First-principles data

| Compound | System | Method | Remark | Result |
|---|---|---|---|---|
| reaction Ir(C2H4)2(Cp)* + O* → Ir(C2H4)2* + cyclo[CH(O)CHCHCHCH]* on Ir(211) | - | optB88-vdW//rev-vdW-DF2 | this method puts whole depositions too far uphill | ΔE of reaction with adsorbates at infinite separation -1.15 eV |
| hydroxylated tetragonal SrTiO3(001), SrO-ended, with 3.3 OH that bridge two Sr and 3.3 lattice OH per nm² | etch step *Sr + *OH + HCl(g) → *Sr-Cl + H2O(g) (HCl turning OH into H2O, with its Cl going to Sr), 1.21 nm² cell | RPBE//r2SCAN+rVV10 | not checked against measurements; the surface is metastable, as it has a lower form | ΔE$_r$ from isolated reactants to desorbed products -0.66 eV; lowest reaction energy found among the sites, separated reactants to separated products -1.05 eV; reaction energy before product desorption, relative to the separated reactants -1.33 eV |
| reaction Rh(EtCp)(cod)* + H* → Rh(cod)* + EtCpH* on Rh(211) | EtCpH: 1-ethylcyclopentadiene, cod: 1,5-cyclooctadiene | RPBE//rev-vdW-DF2 | this method puts whole depositions too far uphill | ΔE of reaction with adsorbates at infinite separation -2.17 eV |
| reaction Cu(hfac)2* → Cu(CF3C(O)CC(CF3)O)(hfac)* + H* on Cu(111) | hfac: hexafluoroacetylacetonate | RPBE//rev-vdW-DF2 | this method puts whole depositions too far uphill | ΔE of reaction with adsorbates at infinite separation 0.94 eV |
| elementary step RhCl* → Rh* + Cl* on the (110) surface of RhAl with mixed Al/Rh termination | - | optB88-vdW//rev-vdW-DF2 | this method puts whole depositions too far uphill | ΔE of reaction with adsorbates at infinite separation -0.09 eV |
| p-OSG (SiCOH) with 2 CH3 per 3 Si (cell composition Si$_{27}$C$_{18}$O$_{45}$H$_{54}$) | reaction Si-O + H2 → Si-H + H-O of one molecule with one Si-O bond, one bond chosen for a low TS, 1.62 Å long, coordination 3 O + 1 C at the attacked Si and 2 Si at the leaving O, angle at that O 136° | r2SCAN on r2SCAN+rVV10 geometries | the same calculation in r2SCAN+rVV10 missed its lab check on reaction energies; the glass is a bond-switching model | Δ$_r$E relative to the infinitely separated molecule and glass, negative if exoergic 1.37 eV |
| NH$_2$NH* dissociation to NHNH* + H* at the (111) surface of molybdenum | - | rev-vdW-DF2 | not checked against measurements | ΔE of reaction with adsorbates at infinite separation -0.18 eV |
| reaction TiCpCl* → Ti(Cp)* + Cl* on N/Ti-terminated TiN(100) | - | optB88-vdW//rev-vdW-DF2 | this method puts whole depositions too far uphill | ΔE of reaction with adsorbates at infinite separation 1.24 eV |
| the reaction N2* → 2 N* on Al-terminated γ-TiAl(110) | - | rev-vdW-DF2 | not checked against measurements | ΔE of reaction with adsorbates at infinite separation -2.95 eV |
| O-precovered Ru(10-15) (8.9 × 10¹⁴ O cm⁻²): O$_2$* → 2 O* | cell cross-section 1.35 nm^2 | RPBE//rev-vdW-DF2 | not checked against measurements; the layer rearranges into a higher form than its reference, and a lower one may exist; the search may have missed a lower arrangement of the layer | ΔE of reaction with adsorbates at infinite separation -1.80 eV |
| β-Si3N4(0001) with 6.0 OH and 6.0 NH per nm² | reaction O-H* + MoOF4 → O-MoOF3* + HF, 1.50 nm² cell | HSE06-D3(BJ)//r2SCAN+rVV10 | not checked against measurements; the slab has a lower form | overall energy change of reaction from isolated reactants to isolated products -0.44 eV |
| H–P bond scission of PH* to H* + P* over the Si termination of NiSi$_2$(111) | - | optB88-vdW//rev-vdW-DF2 | not checked against measurements | ΔE of reaction with adsorbates at infinite separation -0.55 eV |